First-principles data

4H-SiC, Ge–H complex (Ge_Si–Hᵢ), k-type Si site, M = 0 μB (q = +1), M = 1 μB (q = 0), metastable structure at q = +1 by HISS + one-dimensional multiphonon theory with HSE06 coupling (remark: one charge is never the lowest (negative U); one vibration describes it poorly; such values missed their lab check badly, and real capture can be far faster) -> σ_p (direct multiphonon, 300 K, q = 0) 2.4e-16 cm²
AlN, Ag substituting for Al (Ag_Al), total spin moment of 3 μB in the +1 charge state and 2 μB in the 0 charge state by r2SCAN + one-dimensional multiphonon theory with HSE06 coupling (remark: such values missed their lab check badly, and real capture can be far faster) -> σ_p (direct multiphonon, 300 K, q = 0) 1.8e-16 cm²
GaN, S–vacancy complex (S_N–V_N), total spin moment of 1 μB in the +1 charge state and 0 μB in the 0 charge state by r2SCAN + one-dimensional multiphonon theory with HSE06 coupling (remark: such values missed their lab check badly, and real capture can be far faster) -> direct MPE electron capture cross section at 300 K (initial charge +1) 6.3e-15 cm²
ZnGaInO₄ (space group #10), Al–O complex (Al_Ga–Oᵢ), ordered cation arrangement, net magnetization 1 μB (q = -1), 0 μB (q = -2), local-minimum rather than ground-state structure for q = -2 by HSE06 + one-dimensional multiphonon theory (remark: one charge is never the lowest (negative U); the pair isn't bound at some charges; one vibration describes it poorly; from an extrapolated curve; other routes probably dominate; such values missed their lab check badly, and real capture can be far faster) -> σ_p (direct multiphonon, 300 K, q = -2) 3.4e-18 cm², σ_p (direct multiphonon, 150 K, q = -2) 1.9e-18 cm², σ_p (direct multiphonon, 450 K, q = -2) 1e-17 cm², nonradiative hole capture coefficient at 300 K, direct multiphonon emission, for a centre initially in charge state -2 2.8e-11 cm³/s, E_a of the hole-capture cross-section σ_p(T) around 300 K (initial charge state q = -2) 0.05 eV
beta-Si₃N₄, Al–vacancy complex (Al_Si–V_N), N site surrounded by 3 Si atoms averaging 1.73 Å away, m_tot(q = 0) = 0 μB, m_tot(q = -1) = 1 μB by r2SCAN + one-dimensional multiphonon theory with HSE06 coupling (remark: from an extrapolated curve; such values missed their lab check badly, and real capture can be far faster) -> direct MPE electron capture cross section at 300 K (initial charge 0) 6.1e-18 cm²
α-Al₂O₃ (space group #167), Ni substituting for Al (Ni_Al), total spin moment of 0 μB in the +1 charge state and 1 μB in the 0 charge state by HSE06 + one-dimensional multiphonon theory (remark: other routes probably dominate; such values missed their lab check badly, and real capture can be far faster) -> σ_p (direct multiphonon, 300 K, q = 0) 9.4e-18 cm², σ_p (direct multiphonon, 150 K, q = 0) 1.3e-17 cm², σ_p (direct multiphonon, 450 K, q = 0) 8e-18 cm², nonradiative hole capture coefficient at 300 K, direct multiphonon emission, for a centre initially in charge state 0 7.5e-11 cm³/s, E_a of the hole-capture cross-section σ_p(T) around 300 K (initial charge state q = 0) -0.01 eV
m-HfO₂, La–Cu complex (La_Hf–Cuᵢ), spin magnetic moments of 0 and 1 μB in charge states 0 and -1, respectively, metastable in charge state 0 by DD-r2SCAN + one-dimensional multiphonon theory with HSE06 coupling (remark: one charge is never the lowest (negative U); from an extrapolated curve; near or past the s-wave limit, so it only shows fast capture; such values missed their lab check badly, and real capture can be far faster) -> direct MPE electron capture cross section at 300 K (initial charge 0) 5.9e-14 cm²
rutile (TiO₂), Pt substituting for Ti (Pt_Ti), total spin moment of 1 μB in the -1 charge state and 0 μB in the -2 charge state by r2SCAN + one-dimensional multiphonon theory with HSE06 coupling (remark: the spin is unsure; depends on the cell's size; such values missed their lab check badly, and real capture can be far faster) -> direct MPE electron capture cross section at 300 K (initial charge -1) 5.5e-17 cm²
α-quartz GeO₂, F substituting for O (F_O), spin magnetic moments of 1 and 0 μB in charge states 0 and -1, respectively, metastable in charge state 0 by HISS + one-dimensional multiphonon theory with HSE06 coupling (remark: one charge is never the lowest (negative U); it has rearranged away from the named sites; one vibration describes it poorly; near or past the s-wave limit, so it only shows fast capture; such values missed their lab check badly, and real capture can be far faster) -> direct MPE electron capture cross section at 300 K (initial charge 0) 6.2e-13 cm²
Si, Ge–N complex (Ge_Si–N_Si), total spin moment of 1 μB in the 0 charge state and 0 μB in the -1 charge state by DD-r2SCAN + one-dimensional multiphonon theory with HSE06 coupling (remark: such values missed their lab check badly, and real capture can be far faster) -> direct MPE electron capture cross section at 300 K (initial charge 0) 4.8e-14 cm²
bixbyite Y₂O₃, Ge substituting for Y (Ge_Y), Y site surrounded by 6 O atoms averaging 2.28 Å away, m_tot(q = +1) = 0 μB, m_tot(q = 0) = 1 μB by DD-r2SCAN + one-dimensional multiphonon theory with HSE06 coupling (remark: one charge is never the lowest (negative U); the carrier changes its orbital on the way; one vibration describes it poorly; from an extrapolated curve; near or past the s-wave limit, so it only shows fast capture; such values missed their lab check badly, and real capture can be far faster) -> direct MPE electron capture cross section at 300 K (initial charge +1) 4.7e-13 cm²
monoclinic Ga₂O₃, Co substituting for Ga (Co_Ga), gallium site having 6 oxygen neighbours, mean distance 2.00 Å, excess of spin-up over spin-down worth 0 μB at charge 0 and 1 μB at charge -1, charge -1 relaxed to a metastable form by DD-r2SCAN + one-dimensional multiphonon theory with HSE06 coupling (remark: the spin is unsure; a lower electronic state was found; a real capture probably passes through an excited state; other routes probably dominate; depends on where the coupling is taken; such values missed their lab check badly, and real capture can be far faster) -> direct MPE electron capture cross section at 300 K (initial charge 0) 3e-18 cm²
monoclinic ZrO2 (space group P21/c), interstitial N, net spin 1 μB at charge +2 and 0 μB at charge +1 by DD-r2SCAN + one-dimensional multiphonon theory with HSE06 coupling (remark: the host also self-traps holes; depends on where the coupling is taken; such values missed their lab check badly, and real capture can be far faster) -> σ_p (direct multiphonon, 300 K, q = +1) 4e-17 cm²
h-BN (space group #194), N vacancy (V_N), total spin moment of 1 μB in the 0 charge state and 0 μB in the -1 charge state by DD-r2SCAN + one-dimensional multiphonon theory with HSE06 coupling (remark: such values missed their lab check badly, and real capture can be far faster) -> direct MPE electron capture cross section at 300 K (initial charge 0) 7.8e-18 cm²